layered hexagonal (held flat) ZnO with Na on 4.17% of the cation sites and Sc on 4.17% of the cation sites, stress-free, one quasi-random Zn44Na2Sc2O48 cell
functional: HSE06 on r2SCAN+rVV10 geometries
remark: not checked against measurements
total energy relative to the wurtzite structure: 102.6 meV per formula unit

clean Cu(111), F atom (bonded to Al) of intact adsorbed AlF3, adsorbate coverage of 1.14 per nm²
functional: r2SCAN on r2SCAN+rVV10 geometries
Bader charge on F in the ground state: -0.85 e
QTAIM charge of F in the presence of the core hole, including the hole's charge: -0.04 e
adsorbate Bader electron gain in the core-hole state (overstates charge transfer): 0.47

bare W(110) versus amorphous Si3N4 with 4.3 NH2 and 4.3 NH per nm², initial uptake of dichlorobis(cyclopentadienyl)hafnium after the inhibitor aniline (100 Pa; a layer with a one-molecule gap in each cell wherever it stays), precursor at 10 Pa
functional: transition-state theory on rev-vdW-DF2//r2SCAN+rVV10 (no better than guessing on published processes)
remark: this method missed its lab check on sticking probabilities; first steps on ideal surfaces, not a film's selectivity; one patch of a glass that a learned potential made; the limits are for a further step that takes 1 s or no time; the reference surface relaxed to a lower form; the slab has a lower form; this approach missed its lab check on selectivity; uptake on W(110) may be too high
lower bound on the uptake rate on W(110) relative to that on Si3N4 at 250 °C, as log10: 5.0
lower bound on the uptake rate on W(110) relative to that on Si3N4 at 350 °C, as log10: 2.1
orders of magnitude by which uptake on W(110) is faster than on Si3N4 at 250 °C, upper limit: 7.3
orders of magnitude by which uptake on W(110) is faster than on Si3N4 at 350 °C, upper limit: 7.0

layered hexagonal (held flat) ZnO with Mg on 50% of the cation sites, clamped to the wurtzite phase's (0001) plane at -1% biaxial strain, one quasi-random Zn24Mg24O48 cell
functional: HSE06 on r2SCAN+rVV10 geometries
remark: this method missed its lab check
calculated E_gap (counting any defect levels): 4.17 eV

aqueous equilibrium [SiF2(OH)3]⁻ ⇌ [SiO2F2]²⁻ + H2O + H⁺
functional: DLPNO-CCSD(T)/CBS//B3LYP-D4 plus ωB97M-V/SMD solvation with no outer waters and a literature proton hydration energy
remark: the same calculation in ωB97M-V/SMD missed its lab check; the method's mean absolute error on like measurements is 4.4 log units
−log₁₀ Ka (T = 25 °C): 25.5

amorphous In-Zn-O with In:Zn = 5:1, O atom (bonded to 4 In; 2.52 Å from the defect) at an O vacancy holding two H (charge 0; as two H on metals; the missing O was bonded to 3 In; nearest metals In at 2.0 Å, In at 2.1 Å, In at 2.3 Å, In at 2.8 Å and In at 3.3 Å)
functional: LAK on r2SCAN geometries
remark: such values missed their lab check; a learned potential made the glass
¹⁷O quadrupolar coupling constant C_Q: 1.80 MHz

amorphous In-Ga-Zn oxide (In:Ga:Zn = 1:1:2), Zn atom (bonded to 5 O; to 4 O without the defect; 2.65 Å from the defect) at interstitial H (charge +1; as a hydroxyl; nearest metals Zn at 2.5 Å, Zn at 2.6 Å, In at 2.7 Å, In at 2.8 Å and Ga at 2.9 Å)
functional: r2SCAN
remark: such values missed their lab check; a learned potential made the glass; includes a lasting rearrangement of the glass
electric quadrupole interaction constant C_Q(⁶⁷Zn): -30.8 MHz
electric field gradient asymmetry parameter: 0.58

a-SiO2 (4.1 OH/nm²), reaction O-[C3H9Si]* + Ta(NMe2)5 → O-Ta(NMe2)4* + [C3H9Si]NMe2 (Ta(NMe2)5 = pentakis(dimethylamido)tantalum) at a full inhibitor layer of (dimethylamino)trimethylsilane (bound by SiMe3(NMe2) + H* → SiC3H9* + C2H7N; 2.8 per nm²), less one molecule per cell,, slab cell with a surface area of 1.45 nm²
functional: optB88-vdW//r2SCAN+rVV10
remark: not checked against measurements; a higher saddle may lie on the way; one patch of a glass that a learned potential made; the slab has a lower form
ΔE‡ relative to the separated reactants: 1.93 eV
activation barrier from the adsorbed state: 2.93 eV

amorphous In-Ga-O with In:Ga = 2:1, O atom (bonded to 2 In and 1 Ga; 3.04 Å from the defect) at an O vacancy (charge 0; the missing O was bonded to 2 In and 1 Ga; nearest metals In at 1.7 Å, In at 1.7 Å, Ga at 2.6 Å, Ga at 3.1 Å and Ga at 3.3 Å)
functional: HSE06 on r2SCAN geometries
remark: such values missed their lab check; a learned potential made the glass; it may ionize in a larger cell
¹⁷O quadrupolar coupling constant C_Q: 4.59 MHz

the reaction TaBr5* + SiCl3* → TaBr4* + SiBrCl3* on Si-terminated TaSi2(10-12)
functional: harmonic transition-state theory on rev-vdW-DF2
remark: this method missed its lab check on barriers; the surface itself rearranges; the barrier may be far too high, as the path may not begin at the reactant's lowest pose; only an estimate, as no saddle converged
log₁₀(k1/s⁻¹), forward step, per site with θ = 1 for each adsorbed reactant, T = 200 °C: 2.2
log₁₀(k1/s⁻¹), forward step, per site with θ = 1 for each adsorbed reactant, T = 300 °C: 4.1
log₁₀(k1/s⁻¹), forward step, per site with θ = 1 for each adsorbed reactant, T = 400 °C: 5.4
log10 of the backward rate constant in site⁻¹ s⁻¹ at 300 °C and unit coverages: 6.8

gaseous TaMe2⁻, triplet, anion of: dimethyltantalum
functional: B2GP-PLYP-D3(BJ)//ωB97X-D3(BJ)
remark: a ground state's spin is unsure; spin-contaminated
electronic spin-state splitting E_quintet − E_triplet: 0.46 eV

gas-phase reaction ZrCl2(OH)2 → ZrCl(OH)2 + Cl
functional: a collision-limit estimate on r2SCAN-D4//PBE0-D3(BJ)
remark: not checked against measurements
common logarithm of an upper bound on the high-pressure-limit rate constant in s⁻¹ at 200 °C: -37.7
common logarithm of an upper bound on the high-pressure-limit rate constant in s⁻¹ at 300 °C: -28.3
common logarithm of an upper bound on the high-pressure-limit rate constant in s⁻¹ at 400 °C: -21.6

c-Si, defect pair of a substitutional Zn atom and interstitial Cu (Zn_Si–Cu_i), ground-state structure at each charge state q
functional: r2SCAN
(0/1-) CTL above the VBM: 0.21 eV
pressure coefficient of ε(0/-1) − EV: -5 meV/GPa
pressure dependence of the (0/-1) level depth below EC, d(EC − ET)/dP: -13 meV/GPa

hydroxylated α-Al2O3(0001), with 15.3 bridging OH per nm², surface O atom (bonded to H and 2 Al, and to Ga of the adsorbate; donating 2 H bonds to O; 0.1 Å above the adsorbate-free surface's top heavy atom) beside intact adsorbed GaEt3, coverage 0.73 per nm²
functional: r2SCAN+rVV10
O–H bond length: 0.98 angstrom
shortest O–Al bond length: 1.88 angstrom
d_max(O–Al): 2.09 angstrom
oxygen–gallium bond distance to the adsorbate: 2.13 angstrom
minimum hydrogen–acceptor distance in hydrogen bonds donated to oxygen: 2.06 angstrom

bare monoclinic HfO2(-111), surface Hf atom (bonded to 7 O, and to Cl of the adsorbate; 1.5 Å below the adsorbate-free surface's top heavy atom) beside the adsorbed product of the step HfCl3* → HfCl2* + Cl* (earlier: HfCl4 dissociates at its bond to Cl), coverage 0.76 per nm²
functional: r2SCAN ΔSCF on r2SCAN+rVV10 geometries
remark: its lab check passed, but had no case like this; the product may have lower forms; less sure for a transition metal in a compound
XPS chemical shift of Hf 4f7/2 from the substrate component: 0.04 eV
Hf 4f7/2 initial-state shift vs. the substrate line: 0.01 eV
final-state contribution to the Hf 4f7/2 core-level shift relative to the substrate peak: 0.03 eV

clean Ru(0001), N atom (in C2H6N; bonded to 2 C, and to 2 Ru of the surface) of the adsorbed product of the step Ti(NMe2)4 → Ti(NMe2)3* + NMe2*, adsorbate coverage of 0.99 per nm²
functional: RPBE ΔSCF on r2SCAN+rVV10 geometries
remark: not checked against measurements; the product may have lower forms
XPS chemical shift of N 1s relative to nitrogen bonded to 2 C and Ti in gaseous tetrakis(dimethylamido)titanium, corrected by adding the adsorbate-free substrate's work function: 0.58 eV

RhHfGe (Pnma, orthorhombic), crystal structure from r2SCAN, cell edges b, a, c in order of increasing length
functional: HSE06 + Boltzmann transport with a constant mean free path
remark: the same calculation in r2SCAN missed its lab check
apparent carrier concentration from the magnitude of the mean Hall coefficient at 295 K: 10.1 ×10²² cm⁻³
Hall mobility at 295 K normalized to a 1 nm mean free path: 0.369 cm2/V·s

clean Mo(110), reaction SiH2(NEt2)2 → C8H21N2Si* + H* (by C-H scission; SiH2(NEt2)2 = bis(diethylamino)silane) at a full inhibitor layer of aniline (bound by aniline → C6H6N* + ½ H2; 2.6 per nm²), slab cell with a surface area of 1.54 nm²
functional: r2SCAN+rVV10
C–H distance between the reacting atoms in the transition state: 1.68 angstrom
H–Mo distance between the reacting atoms in the transition state: 2.08 angstrom
C–Mo distance between the reacting atoms in the transition state: 2.51 angstrom

F interstitial in an amorphous In-Ga mixed oxide (In:Ga = 1:5 by moles of metal), EF − E_CBM = 0, Δμ = 0 with respect to ½F2
functional: HISS
remark: a learned potential made the glass; not checked against measurements
SD of E_form over sites (charge state -1): 0.24 eV

PtCl2(CO) + SiH2Cl2 → Pt(SiH2Cl)Cl3(CO) (gas phase, oxidative addition)
functional: PW6B95-D3(BJ)//ωB97X-D3(BJ)
remark: the same calculation in ωB97M-V missed its lab check on transition metals' reaction enthalpies; a species has a lower, rearranged form
reaction enthalpy ΔHr (298 K): -26.4 kJ mol⁻¹

180° domain wall parallel to (10-10) in CuBr (wurtzite, P6_3mc), IDB* in the zigzag configuration
functional: r2SCAN
remark: not checked against measurements
σDW: 2.2 mJ/m²
domain-wall migration barrier per unit area: 83.2 mJ/m²
polarization change from one side of the DW to the other: 59.3 μC/cm2

bare W(110), ordered monolayer of the alkyne C8H6 (R-C≡CH → RCC* + ½ H2, R = phenyl), 4.04 molecules per nm², 2 per cell
functional: optB88-vdW on rev-vdW-DF2 geometries
remark: not checked against measurements; noisy by about 0.05 eV
work function of the unfunctionalized surface: 5.07 eV

amorphous Ga-Zn-O with Ga:Zn = 1:5, O vacancy holding one H (charge 0; as H on metal; the missing O was bonded to 4 Zn; nearest metals Zn at 1.7 Å, Zn at 2.1 Å, Zn at 2.2 Å, Zn at 2.7 Å and Ga at 3.2 Å)
functional: HSE06
remark: not checked against measurements; a learned potential made the glass; it may ionize in a larger cell
excess energy over the mean of the next higher and next lower charge states (positive means never the ground state): 0.13 eV

amorphous Si3N4 with 4.3 NH2 and 4.3 NH per nm², reaction Mo(CO)6 → MoC6O6(NH2)* (in which the surface's Si-N bond parts, with what it took from the surface in brackets) at a full inhibitor layer of butylamine (bound by BuNH2 → C4H11N*; 1.7 per nm²), 1.16 nm² cell
functional: r2SCAN+rVV10
remark: one patch of a glass that a learned potential made; the slab has a lower form
qB(reacting Si, TS) from Bader charge analysis: 3.15 e
qB(reacting N, TS) from Bader charge analysis: -1.47 e
qB(reacting C, TS) from Bader charge analysis: 0.99 e
qB(reacting O, TS) from Bader charge analysis: -1.38 e